## ZnWO4 (space group P2/c), As substituting for Zn, 1 in 4
DFT-PBEsol results
total spin moment per cell: 1 Bohr magnetons
largest local magnetic moment (spin contribution): 0.194 Bohr magnetons